- wurtzite MgSe in P63mc, uniaxial strain ∥ [1-100]: +2.25%: PET-OMat-S+D3(BJ) (machine-learned potential) (remark: without LO-TO splitting) highest-frequency Γ mode without LO–TO splitting 292 cm^-1
- intermetallic Ta6IrPd in I4/mmm: DFT-PBEsol (remark: without LO-TO splitting) highest-frequency Γ mode without LO–TO splitting 186 cm^-1
- Mn2SnS4 in Cmmm, +2.25% shear strain between [010] and [100]: hybrid DFT (HSE06) min. optical phonon freq. at Γ (imag. as negative) 73.36 cm^-1
- ordered Al2Se1.5S1.5 in P1: PBE0 aggregate shear-wave velocity VS 2.693 km s⁻¹, Debye temperature from elastic wave velocities 308.5 K
- Ga3AlSeTeS4 in Cm: DFT (r2SCAN) energy relative to the composition-weighted average of Ga3AlSeTe5 and Ga3AlSeS5 in their Cm forms 38.75 meV atom⁻¹
- Be2Zn3SSe4 in R3m: SevenNet-0 (machine-learned potential) mean atomic volume 20.5 Å³/atom
- Al5N2As3 in R3m: SevenNet-0 (machine-learned potential) C44 33.04 GPa, isotropic Poisson ratio (VRH) 0.353, empirically estimated Vickers hardness 4.334 GPa, speed of sound (longitudinal, polycrystalline) 5.841 km s⁻¹, aggregate shear-wave velocity VS 2.780 km s⁻¹, Debye temperature from elastic wave velocities 359.7 K
- HfPtSi in P63mc: DFT-PBEsol C33 229.8 GPa, C44 90.36 GPa, unscreened plasma energy in the basal plane 2.698 eV, orientationally averaged ρλ figure of merit 39.01 10⁻¹⁶ Ω m², basal-plane ρλ 36.73 10⁻¹⁶ Ω m², isotropic Poisson ratio (VRH) 0.306